{"compound": "clean W(110)", "system": "reaction Mo(CO)6 → Mo(CO)6* (between the inhibitors) at a full inhibitor layer of 2,2,6,6-tetramethyl-3,5-heptanedione (enol) (bound by Hthd → C11H19O2* + ½ H2; 1.3 per nm²), supercell area of 1.48 nm²", "method": "optB88-vdW//r2SCAN+rVV10", "remark": "not checked against measurements; the top may be a constrained point on the way into the layer", "transition-state energy (relative to the separated reactants) [eV]": 0.73}